{"formula": "amorphous TiO2 with 4.1 OH per nm²", "case": "reaction O-H* + Mo(C6H6)2 → O-Mo(C6H6)(C6H6·H)*, 1.46 nm² cell", "xc": "rev-vdW-DF2//r2SCAN+rVV10", "remark": "not checked against measurements; a structure isn't fully relaxed; one patch of a glass that a learned potential made", "reaction energy with the products still adsorbed, referenced to the separated reactants [eV]": -0.91}
{"formula": "Mo(110) surface covered by half a monolayer of oxygen on triply coordinated sites in a (2×1) pattern", "case": "reaction [C6H5N]H* + Hf(NMe2)4 → [C6H5N]Hf(NMe2)3* + HNMe2 (Hf(NMe2)4 = tetrakis(dimethylamido)hafnium) at a full inhibitor layer of aniline (bound by aniline → C6H6N* + ½ H2; 3.9 per nm²), less one molecule per cell,, 1.82 nm² surface unit cell", "xc": "rev-vdW-DF2//r2SCAN+rVV10", "remark": "not checked against measurements", "reaction energy with the products still adsorbed, referenced to the separated reactants [eV]": 0.96, "reaction energy from the separated reactants to the separated products [eV]": 1.12}
{"formula": "amorphous HfO₂ surface with an OH density of 6.7 nm⁻²", "case": "reaction HfCl4 → HfCl3* + Cl* at a full inhibitor layer of butyltrihydroxysilane (bound by Si(nBu)(OH)3 + OH* → SiC4H11O3* + H2O; 4.2 per nm²), less one molecule per cell,, 1.19 nm² surface unit cell", "xc": "rev-vdW-DF2//r2SCAN+rVV10", "remark": "not checked against measurements; one patch of a glass that a learned potential made; other bonds change too; the inhibitors move aside, over an unknown barrier; the reference layer relaxed to a lower form", "reaction energy with the products still adsorbed, referenced to the separated reactants [eV]": -1.30}
{"formula": "bare Ru(0001)", "case": "reaction Ir(MeCp)(chd) → Ir(chd)* + MeCp* (Ir(MeCp)(chd) = (1,3-cyclohexadiene)(methylcyclopentadienyl)iridium), 1.01 nm² cell", "xc": "r2SCAN+rVV10", "remark": "not checked against measurements", "ΔEr for forming the adsorbed products from the non-interacting reactants, with the surface annealed [eV]": -4.25}
{"formula": "bare TiN(100)", "case": "reaction GaCl3 → GaCl2* + Cl* at a full inhibitor layer of aniline (bound by aniline → C6H6N* + ½ H2; 4.5 per nm²), less one molecule per cell,, 1.78 nm² cell", "xc": "r2SCAN+rVV10", "remark": "not checked against measurements", "reaction energy with the products still adsorbed, referenced to the separated reactants [eV]": -2.46}
{"formula": "methylated amorphous SiO2 (a model of SiOCH), with 2.8 Si-CH3 and 1.4 OH per nm²", "case": "reaction Co(CO)3(NO) → Co(CO)2(NO)* + CO at a full inhibitor layer of (dimethylamino)trimethylsilane (bound by SiMe3(NMe2) + H* → SiC3H9* + C2H7N; 0.7 per nm²), 1.45 nm² cell", "xc": "ωB97M-V//r2SCAN+rVV10", "remark": "not checked against measurements; its electronic state is in doubt; one patch of a glass that a learned potential made; the slab may have a lower form", "reaction energy with the products still adsorbed, referenced to the separated reactants [eV]": 0.42, "reaction energy from the separated reactants to the separated products [eV]": 0.60}
{"formula": "amorphous Si₃N₄ bearing 4.3 fluorine atoms and 4.3 NH groups per square nanometer", "case": "reaction N-H* + Ru(PhEt)(Et-chd) → N-Ru(PhEt)(Et-chd·H)* (Ru(PhEt)(Et-chd) = (1-ethyl-1,4-cyclohexadiene)(ethylbenzene)ruthenium), 1.16 nm² surface unit cell", "xc": "optB88-vdW//r2SCAN+rVV10", "remark": "not checked against measurements; its edge-sharing tetrahedra may be unusually reactive; one patch of a glass that a learned potential made; the path runs on past a lower product; the slab has a lower form", "reaction energy with the products still adsorbed, referenced to the separated reactants [eV]": -0.05}
{"formula": "clean (110) surface of tungsten", "case": "reaction Ru(EtCp)2 → C14H17Ru* + H* (by C-H scission; Ru(EtCp)2 = bis(ethylcyclopentadienyl)ruthenium) at a full inhibitor layer of butanethiol (bound by BuSH → C4H9S* + ½ H2; 6.1 per nm²), less one molecule per cell,, 1.48 nm² surface unit cell", "xc": "r2SCAN+rVV10", "remark": "not checked against measurements; the reference layer relaxed to a lower form", "reaction energy with the products still adsorbed, referenced to the separated reactants [eV]": 0.47}
{"formula": "amorphous MoO₃ with an OH density of 4.1 nm⁻², as a model of native Mo oxide", "case": "reaction Ru(EtCp)2 → C14H17Ru* + H* (by C-H scission; Ru(EtCp)2 = bis(ethylcyclopentadienyl)ruthenium) at a full inhibitor layer of butylphosphonic acid (bound by BuPO3H2 + OH* → PC4H10O3* + H2O; 3.4 per nm²), 1.46 nm² surface unit cell", "xc": "HSE06-D3(BJ)//r2SCAN+rVV10", "remark": "not checked against measurements; one patch of a glass that a learned potential made", "reaction energy with the products still adsorbed, referenced to the separated reactants [eV]": 0.38}
{"formula": "amorphous WO₃ with an OH density of 4.1 nm⁻², as a model of native W oxide", "case": "reaction O-H* + MoO2Cl2 → O-MoO2Cl* + HCl at a full inhibitor layer of butylphosphonic acid (bound by BuPO3H2 + OH* → PC4H10O3* + H2O; 1.4 per nm²), less one molecule per cell,, 1.46 nm² surface unit cell", "xc": "ωB97M-V//r2SCAN+rVV10", "remark": "not checked against measurements; one patch of a glass that a learned potential made", "reaction energy with the products still adsorbed, referenced to the separated reactants [eV]": -0.42, "reaction energy from the separated reactants to the separated products [eV]": -0.28}
{"formula": "Si(100)-(2×1), with one H on each dimer atom", "case": "reaction Si-H* + Hf(OiPr)4 → Si-Hf(OiPr)3* + iPrOH (Hf(OiPr)4 = tetraisopropoxohafnium), 2.36 nm² cell", "xc": "rev-vdW-DF2//r2SCAN+rVV10", "remark": "not checked against measurements", "reaction energy with the products still adsorbed, referenced to the separated reactants [eV]": 0.06, "reaction energy from the separated reactants to the separated products [eV]": 0.49, "by-product desorption energy [eV]": 0.43}
{"formula": "clean (111) surface of copper", "case": "reaction C8H18O3P* + H2 → OctPO3H2 + H* at a full inhibitor layer of octylphosphonic acid (bound by OctPO3H2 → PC8H18O3* + ½ H2; 5.4 per nm²), 1.48 nm² surface unit cell", "xc": "r2SCAN+rVV10", "remark": "this method missed its lab check on layers' densities and losses", "reaction energy with the products still adsorbed, referenced to the separated reactants [eV]": 0.38}